gamma-titanium monohydride (space group P4_2/mmc), r2SCAN structure by r2SCAN (remark: the lattice has imaginary phonons at 295 K in one or more functionals) => mean Fermi velocity vF 3.38 ×10⁵ m/s
the reaction Al(CH3)Cl2* → Al(CH3)Cl* + Cl* on Cu(111) by rev-vdW-DF2 (remark: this method puts whole depositions too far uphill) => reaction energy with each species adsorbed separately 0.21 eV
γ-TiAl(110) (Al termination) with a CH3CH(CH2)CH3 adlayer, 1.37 nm² cell by RPBE//rev-vdW-DF2 (remark: not checked against measurements; the surface itself rearranges; at best metastable in rev-vdW-DF2) => E_f per adsorbate at 5.8 nm⁻² (average, referenced to CH4(g) and H2(g)) 4.50 eV
F_O defect in a-In-Ga-Zn-O with a cation ratio of In:Ga:Zn = 1:3:6, at an O site originally bonded to Ga at 1.82 Å, Ga at 1.83 Å, Zn at 1.98 Å, Fermi level at the conduction band minimum, against ½F2 and ½O2 by HISS (remark: a learned potential made the glass; not checked against measurements; one site in one model) => defect formation energy, q = +1 0.42 eV
non-crystalline InGaZnO4, Zn atom (neighbours O at 1.90, 1.91 and 1.98 Å; H at 1.70 Å; nearest metal Ga at 2.94 Å; 1.7 Å from the defect) at an O vacancy holding one H (charge -1; as H on metal; the missing O was bonded to 1 In, 1 Ga and 1 Zn; nearest metals Zn at 2.0 Å, In at 2.1 Å, Ga at 2.2 Å, Ga at 2.6 Å and Ga at 2.9 Å) by r2SCAN (remark: not checked against measurements; a learned potential made the glass; it may ionize in a larger cell; metals trap two of the electrons, and in HSE06 such forms are almost never as stable as charge +1; without the cell's charged background, about 0.2 eV higher per unit of positive charge; with the core hole its sign may differ) => ΔEB(Zn 1s, initial state) with respect to the pristine-film Zn average 0.31 eV, Zn 1s binding energy shift in the initial-state approximation, relative to the same atom without the defect 0.56 eV
beta-trisilicon tetranitride, O substituting for N adjacent to P substituting for Si, charge -2, on the N site with 3 Si at 1.73 Å, atom: P with 2 N at 1.79 to 1.80 Å and 1 Si at 2.22 Å, part of the defect by r2SCAN => ground-state Bader charge of P 0.62 e
cubic diindium trioxide, C substituting for O adjacent to N substituting for O, charge +3, C1 symmetry by r2SCAN => C–N bond length at the defect 1.290 angstrom, net integrated spin magnetization 0 Bohr magnetons
gaseous PtO3⁻, anion of: platinum trioxide by ωB97M-V//ωB97X-D3(BJ) => GS spin multiplicity 2
ordinary Si-Si bond close to the interface of SiO2 with Si0.5Ge0.5(001) coherently strained to Si, 1.6 Å into the Si0.5Ge0.5 from interface 1, at a site bonded to 1 Ge + 1 O + 2 Si by r2SCAN (remark: one site in one model; one charge is only metastable; the same calculation in HSE06 missed its lab check) => trap energy ET − EV for the +1/0 transition, with respect to the Si0.5Ge0.5 valence band -1.56 eV
elemental silicon (space group Fd-3m), coherent twin boundary on (111), under 2% tensile biaxial strain in the plane, repeated every 34 Å by r2SCAN (remark: not checked against measurements; a shift away from the gap comes only from the repetition) => calculated decrease in band gap -0.012 eV, VBM shift relative to the perfect crystal -0.005 eV, conduction-band-edge shift with respect to the defect-free crystal, ΔE_CBM 0.006 eV
gas-phase dissociation SiH2(NHMe2)⁻ (in loosely held pieces) → SiH(NHMe2)⁻ (as loosely held pieces) + H by ωB97M-V//ωB97X-D3(BJ) (remark: not checked against measurements; the ion is at best metastable; a dipole-bound anion wouldn't show in this basis) => 0 K dissociation energy 3.17 eV
a 6-atom Al cluster on Ag(111), lowest form found, unreacted with the surface by RPBE (remark: the same calculation in r2SCAN+rVV10 missed its lab check) => Eb = [n E_adatom/slab − E_cluster/slab − (n − 1) E_slab]/n 0.76 eV, E_(N−1) + E1 − EN (adsorbed clusters and isolated adatom) 1.09 eV, energy per metal atom referenced to the bulk phase of the metal 0.37 eV, average energy per atom needed to remove all atoms of the cluster from the surface to vacuum as free atoms 2.79 eV, E_4 + E_2 − EN (adsorbed clusters, N the total number of atoms) 1.50 eV, E_3 + E_3 − EN (adsorbed clusters, N the total number of atoms) 1.67 eV